DFT results

At the r2SCAN level, Ruddlesden–Popper Ba3Sn2O7 shows an average net Bader charge per Ba atom of 1.56 e, an average net Bader charge per Sn atom of 2.55 e and an average net Bader charge per O atom of -1.40 e.

At the r2SCAN level, tetragonal La2RhIr4Ge3 [No. 115] shows an average net Bader charge per La atom of 1.65 e, an average net Bader charge per Rh atom of -0.24 e, an average net Bader charge per Ir atom of -0.97 e and an average net Bader charge per Ge atom of 0.27 e.

According to r2SCAN, hexagonal RbMg(CO3)F [No. 189] has an average net Bader charge per Rb atom of 0.89 e, an average net Bader charge per Mg atom of 1.79 e, an average net Bader charge per C atom of 2.38 e, an average net Bader charge per O atom of -1.39 e and an average net Bader charge per F atom of -0.90 e.

According to r2SCAN, SrCu2GeS4 [I-42m] has an average net Bader charge per Sr atom of 1.57 e, an average net Bader charge per Cu atom of 0.51 e, an average net Bader charge per Ge atom of 1.41 e and an average net Bader charge per S atom of -1.00 e.

At the r2SCAN level, tetragonal Ca2AgAu3Zn4 [No. 115] shows an average net Bader charge per Ca atom of 1.46 e, an average net Bader charge per Ag atom of -0.29 e, an average net Bader charge per Au atom of -1.14 e and an average net Bader charge per Zn atom of 0.20 e.

At the r2SCAN level, hexagonal TiTaCAs [No. 186] shows an average net Bader charge per Ti atom of 1.58 e, an average net Bader charge per Ta atom of 1.64 e, an average net Bader charge per C atom of -2.01 e and an average net Bader charge per As atom of -1.21 e.

At the r2SCAN level, monoclinic Cs2BaNb2O7 [No. 12] shows an average net Bader charge per Cs atom of 0.85 e, an average net Bader charge per Ba atom of 1.59 e, an average net Bader charge per Nb atom of 2.81 e and an average net Bader charge per O atom of -1.27 e.

According to r2SCAN, orthorhombic GdRe4Si2 [No. 58] has an average net Bader charge per Gd atom of 1.60 e, an average net Bader charge per Re atom of -0.40 e and an average net Bader charge per Si atom of 0.01 e.

According to r2SCAN, Sc4AuSiN [Cmcm] has an average net Bader charge per Sc atom of 1.61 e, an average net Bader charge per Au atom of -2.34 e, an average net Bader charge per Si atom of -2.15 e and an average net Bader charge per N atom of -1.95 e.

At the r2SCAN level, cubic Rh2CuGa [No. 225] shows an average net Bader charge per Rh atom of -0.44 e, an average net Bader charge per Cu atom of 0.24 e and an average net Bader charge per Ga atom of 0.64 e.

At the r2SCAN+rVV10 level, C12H12IN3O [P-1] shows an average net Bader charge per C atom of 0.21 e, an average net Bader charge per H atom of 0.12 e, an average net Bader charge per O atom of -1.22 e, an average net Bader charge per N atom of -1.00 e and an average net Bader charge per I atom of 0.19 e.

At the r2SCAN+rVV10 level, BaAlBi2 [Cmcm] shows an average net Bader charge per Ba atom of 1.31 e, an average net Bader charge per Al atom of 0.95 e and an average net Bader charge per Bi atom of -1.13 e.

At the r2SCAN+rVV10 level, monoclinic Rb2Au2UTe4 [No. 12] shows an average net Bader charge per Rb atom of 0.80 e, an average net Bader charge per Au atom of -0.49 e, an average net Bader charge per U atom of 1.76 e and an average net Bader charge per Te atom of -0.59 e.

According to r2SCAN+rVV10, tetragonal La5HgTe4 [No. 87] has an average net Bader charge per La atom of 1.51 e, an average net Bader charge per Hg atom of -1.81 e and an average net Bader charge per Te atom of -1.44 e.

At the r2SCAN level, tetragonal TiFe2Ni9 [No. 123] shows an average net Bader charge per Ti atom of 1.45 e, an average net Bader charge per Fe atom of 0.54 e and an average net Bader charge per Ni atom of -0.28 e.

At the r2SCAN+rVV10 level, AuS2Cl2 [P-1] shows an average net Bader charge per Au atom of 0.63 e, an average net Bader charge per S atom of 0.06 e and an average net Bader charge per Cl atom of -0.37 e.

According to r2SCAN+rVV10, monoclinic Cs3Y2PaS6 [No. 12] has an average net Bader charge per Cs atom of 0.74 e, an average net Bader charge per Y atom of 1.97 e, an average net Bader charge per Pa atom of 2.16 e and an average net Bader charge per S atom of -1.39 e.

According to r2SCAN+rVV10, C14H14MoO6 [P-1] has an average net Bader charge per Mo atom of 1.43 e, an average net Bader charge per H atom of 0.09 e, an average net Bader charge per C atom of 0.32 e and an average net Bader charge per O atom of -1.20 e.

At the r2SCAN level, Tb3GaO6 [Cmc21] shows an average net Bader charge per Tb atom of 2.19 e, an average net Bader charge per Ga atom of 1.85 e and an average net Bader charge per O atom of -1.40 e.

According to r2SCAN, monoclinic CoRh2Pt3 [No. 11] has an average net Bader charge per Co atom of 0.66 e, an average net Bader charge per Rh atom of 0.11 e and an average net Bader charge per Pt atom of -0.30 e.

At the r2SCAN level, orthorhombic TaRh2Au [No. 59] shows an average net Bader charge per Ta atom of 1.61 e, an average net Bader charge per Rh atom of -0.48 e and an average net Bader charge per Au atom of -0.64 e.

At the r2SCAN level, monoclinic Ca4Ir8P7 [No. 11] shows an average net Bader charge per Ca atom of 1.42 e, an average net Bader charge per Ir atom of -0.56 e and an average net Bader charge per P atom of -0.17 e.

At the r2SCAN+U level, monoclinic MnV3O9 [No. 15] shows an average net Bader charge per Mn atom of 1.96 e, an average net Bader charge per V atom of 2.32 e and an average net Bader charge per O atom of -0.99 e.

According to r2SCAN, monoclinic La6NiAu2N [No. 14] has an average net Bader charge per La atom of 1.21 e, an average net Bader charge per Ni atom of -1.44 e, an average net Bader charge per Au atom of -1.98 e and an average net Bader charge per N atom of -1.83 e.